| Crystal | Symmetry | Theory | Result |
|---|---|---|---|
| Sr2PdHfO6 | P21/c | r²SCAN | cell volume per atom 12.8 Å3/atom |
| ZrZn5 | Cmmm, #65 | r²SCAN | average Bader charge of Zr 1.33 e; average Bader charge of Zn -0.27 e |